First-principles data

Q: What does TASK on r²SCAN geometries give for β-Ga2O3 (C2/m) with Br on 2.78% of the O sites (1.6×10²¹ cm⁻³) (periodic array of neutral dopants, site beside 3 Ga (1 of them tetrahedral), at the undoped r2SCAN lattice, no spin-orbit coupling) (remark: not checked against measurements)?
A: The Bloch spectral weight of the second level of the split VBM in order of increasing energy is 8 %.

Task: estimate the HSE06 on r²SCAN geometries result for an O atom (bonded to 1 Ga and 2 Zn; 3.02 Å from the defect) at interstitial H (charge +1; as a hydroxyl; nearest metals Zn at 2.4 Å, Ga at 2.5 Å, Zn at 2.6 Å, Ga at 2.6 Å and Zn at 2.8 Å) in non-crystalline Ga-Zn oxide of metal composition Ga:Zn = 1:5 (remark: such values missed their lab check; a learned potential made the glass).
Answer: nuclear quadrupole coupling constant C_Q of ¹⁷O 3.72 MHz